| crystal | system | theory | remark | harmonic frequency [cm^-1] |
|---|---|---|---|---|
| amorphous SiO2 with 4.1 OH/nm² | band of the Hf-O stretch of OH bonded to Hf (mixed with the motion of the slab's own bonds; the lower in wavenumber of 2 such; one mode per cell) at the reacting site after the step O-H* + O-Hf(OH)3* → (O)2Hf(OH)2* + H2O (earlier: HfCl4 binds at O-H and loses Cl as HCl, then H2O replaces the grafted group's Cl with OH, releasing HCl (three times)), 1.5 nm² per periodic cell | r2SCAN+rVV10 | such values missed their lab check in r2SCAN+rVV10; one small patch, and a learned potential made the glass; the product may have lower forms; less sure, as it couples to atoms that were held | 612 |